DFT results

Task: estimate the DFT (PBEsol) result for substitutional calcium on the strontium site (Ca_Sr) (14-fold site) in Sr₃Pd (space group Cmcm, no. 63) (on 1 of 18 sublattice sites).
Answer: energy of substitution -0.01 eV

Task: estimate the mBEEF result for substitutional bismuth on the titanium site (Bi_Ti) in Ti₂NAs (space group P6₃/mmc, no. 194) (on 1 of 16 sublattice sites) (remark: doubtful: it includes the strain energy of another functional's geometry).
Answer: energy of substitution 7.09 eV

Task: estimate the optB86b-vdW result for substitutional antimony on the selenium site (Sb_Se) in ordered BaSe₀.₂₅Te₀.₇₅ (space group Cmmm, no. 65) (on 1 of 4 sublattice sites) (remark: doubtful: it includes the strain energy of another functional's geometry).
Answer: energy of substitution 2.94 eV

Q: What does PBEsol+D3(BJ) give for substitutional cadmium on the silicon site (Cd_Si) in zinc-blende carborundum (on 1 of 27 sublattice sites) (remark: doubtful: it includes the strain energy of another functional's geometry)?
A: The energy of substitution is 5.88 eV.

Q: What does BLYP+D3(BJ) give for Br substituting for O (site 1 of 3) in Sr2ZnO3 (space group Pnma) (1 in 24) (remark: doubtful: it includes the strain energy of another functional's geometry)?
A: The energy of substitution is 4.20 eV.

Q: What does r2SCAN+D3(BJ)-ATM+SOC give for substitutional zirconium on the titanium site (Zr_Ti) in perovskite Ti₃AlC (on 1 of 24 sublattice sites)?
A: The energy of substitution is 0.45 eV.

Task: estimate the vdW-DF-C09 result for substitutional sulfur on the selenium site (S_Se) in Al₂GeSe (space group I4̄2d, no. 122) (on 1 of 10 sublattice sites) (remark: doubtful: it includes the strain energy of another functional's geometry).
Answer: energy of substitution -0.44 eV

Q: What does MS-PBEl give for substitutional sodium on the magnesium site (Na_Mg) (site 1 of 3) in wadsleyite (dimagnesium silicate) (space group Imma, no. 74) (on 1 of 8 sublattice sites) (remark: doubtful: it includes the strain energy of another functional's geometry)?
A: The energy of substitution is 4.44 eV.

Task: estimate the DFT (r2SCAN) result for substitutional carbon on the phosphorus site (C_P) in Al₆N₅P (space group P31m, no. 157) (on 1 of 6 sublattice sites).
Answer: energy of substitution 2.02 eV

Q: What does r2SCAN+SOC give for substitutional yttrium on the molybdenum site (Y_Mo) in MoIr₃ (space group P6₃/mmc, no. 194) (on 1 of 6 sublattice sites)?
A: The energy of substitution is -0.45 eV.

Task: estimate the PET-OMat-S (machine-learned potential) result for Hf substituting for Sr (14-fold site) in Sr5Al6 (space group P-6m2) (1 in 20).
Answer: energy of substitution 0.76 eV

Task: estimate the AM05 result for substitutional magnesium on the strontium site (Mg_Sr) in tetragonal strontium hafnium oxide (space group I4/mcm, no. 140) (on 1 of 6 sublattice sites) (remark: doubtful: it includes the strain energy of another functional's geometry).
Answer: energy of substitution 2.95 eV

Q: What does r2SCAN+SOC give for substitutional cadmium on the aluminum site (Cd_Al) in Sc₃RhAl₃Si₂ (space group P6̄2m, no. 189) (on 1 of 9 sublattice sites) (remark: doubtful: it includes the strain energy of another functional's geometry)?
A: The energy of substitution is 0.90 eV.

Q: What does BEEF-vdW give for substitutional platinum on the cobalt site (Pt_Co) in TaNbRu₅Co (space group P4/mmm, no. 123) (on 1 of 4 sublattice sites) (remark: doubtful: it includes the strain energy of another functional's geometry)?
A: The energy of substitution is -0.91 eV.

Task: estimate the hybrid DFT (HSE06) result for Cl substituting for Te (site 1 of 4) in Cd5Hg3Se4Te4 (space group Pm) (1 in 8) (remark: doubtful: it includes the strain energy of another functional's geometry).
Answer: energy of substitution 0.11 eV

Task: estimate the r2SCAN+D3(BJ)-ATM result for substitutional cadmium on the selenium site (Cd_Se) (site 2 of 3) in hafnium triselenide (HfSe₃) (space group P2₁/m, no. 11) (on 1 of 24 sublattice sites).
Answer: energy of substitution 0.14 eV

Q: What does PET-MAD-S 1.6 (machine-learned potential) give for substitutional gallium on the tin site (Ga_Sn) in Li₂Sn₂Se₃ (space group P1̄, no. 2) (on 1 of 10 sublattice sites)?
A: The energy of substitution is 0.63 eV.

Task: estimate the rVV10 result for Br substituting for Se (site 1 of 4) in 6R-TaSe2 (space group R3m) (1 in 16).
Answer: energy of substitution -0.35 eV

Q: What does DFT (PBEsol) give for substitutional chlorine on the sulfur site (Cl_S) (site 3 of 3) in RbTlS₅ (space group Cm, no. 8) (on 1 of 20 sublattice sites)?
A: The energy of substitution is 0.21 eV.

Q: What does DFT (PBEsol) give for substitutional palladium on the platinum site (Pd_Pt) (next to 5 Pt, 8 Sc and 1 Zn) in Sc₅Pt₄Zn (space group P4/mmm, no. 123) (on 1 of 16 sublattice sites)?
A: The energy of substitution is 0.59 eV.

Task: estimate the DFT (LDA) result for substitutional cadmium on the copper site (Cd_Cu) in A-site-ordered perovskite NaCu₃V₄O₁₂ (on 1 of 6 sublattice sites) (remark: doubtful: it includes the strain energy of another functional's geometry).
Answer: energy of substitution 0.02 eV

Q: What does SOGGA give for substitutional gallium on the cadmium site (Ga_Cd) (next to 3 S and 1 Se) in ordered Cd₀.₄Zn₀.₆S₀.₂Se₀.₈ (space group R3m, no. 160) (on 1 of 8 sublattice sites) (remark: doubtful)?
A: The energy of substitution is 0.86 eV.

Q: What does MACE-MPA-0 (machine-learned potential) give for substitutional antimony on the titanium site (Sb_Ti) in ScAgTiS₄ (space group Imma, no. 74) (on 1 of 4 sublattice sites)?
A: The energy of substitution is 3.15 eV.

Q: What does vdW-DF-cx give for N substituting for O in NaPt3O4 (space group Pm-3n) (1 in 16) (remark: doubtful: it includes the strain energy of another functional's geometry)?
A: The energy of substitution is 2.26 eV.